Simulation summary

Ga<sub>4</sub>WMoSb<sub>2</sub>O<sub>16</sub> (Immm, #71) by DFT-r2SCAN (remark: doubtful: the cells may be in different spin or electronic states, so their differences needn't come from the stated change) -> atomic volume 11 Å3/atom
TaRu6Al5 (C2/m), Au substituting for Ru (next to 7 Al, 6 Ru and 1 Ta), 1 in 18 by DFT (LDA) -> D(E) averaged from about 0.4 eV below to about 0.4 eV above E<sub>F</sub> 0.561 states/eV per atom
VNICl<sub>3</sub> (P-1, #2), 2D sheet, layer number N = 1 by HISS -> calculated E<sub>g</sub>^dir 3.196 eV
indium aluminum phosphide In<sub>2</sub>AlP<sub>3</sub> (P2<sub>1</sub>, #4), neutral indium vacancy (V<sub>In</sub>) (site 1 of 2), supercell size: 24 atoms by DFT-r2SCAN -> maximum site-projected spin moment 0.306 μB
LaScPd6 (P4/mmm), neutral Pd vacancy (next to 8 Pd and 4 Sc), 32-atom cell, from the pure elements by DFT-r2SCAN -> formation energy E<sub>f</sub> 1.9 eV
CuAl<sub>2</sub>O<sub>4</sub> (copper(II) aluminate) (I4<sub>1</sub>/amd, #141), sodium dopant on an aluminum site (Na<sub>Al</sub>), on 1 of 8 sublattice sites by v2-sregTM -> D(E) averaged from about 0.4 eV below to about 0.4 eV above E<sub>F</sub> 0.311 states/eV per atom, spin polarization around the Fermi energy -78.93 %, M<sub>tot</sub> per cell 5.953 μB, maximum site-projected spin moment 0.793 μB
LaPtGa<sub>2</sub>Al intermetallic (Imm2, #44) by DFT-PBEsol -> bulk modulus B 100 GPa
ytterbium osmium germanide Yb<sub>4</sub>Os<sub>7</sub>Ge<sub>6</sub> (Im-3m, #229), neutral germanium vacancy (V<sub>Ge</sub>), supercell size: 34 atoms by DFT-r2SCAN (remark: doubtful) -> D(E) averaged from about 0.4 eV below to about 0.4 eV above E<sub>F</sub> 1.882 states/eV per atom
ScAgZnAl (F-43m) by SevenNet-0 (machine-learned potential) -> atomic volume 17 Å3/atom
Ba<sub>2</sub>SrAu<sub>6</sub> intermetallic (P6/mmm, #191), (10-10) surface, t<sub>film</sub> = 7.1 Å by DFT-PBEsol -> calculated band-gap energy 0.0 eV
Al3B5N5P3 (Cm), neutral Al vacancy (site 3 of 3), 32-atom cell, from the pure elements by r2SCAN-L (remark: doubtful: it includes the strain energy of another functional's geometry) -> formation energy E<sub>f</sub> 5.2 eV
strontium gold arsenide SrAuAs (P6<sub>3</sub>/mmc, #194), germanium dopant on an arsenic site (Ge<sub>As</sub>), on 1 of 8 sublattice sites by r2SCAN+rVV10 (remark: doubtful) -> M<sub>tot</sub> per cell 0.283 μB, maximum site-projected spin moment 0.025 μB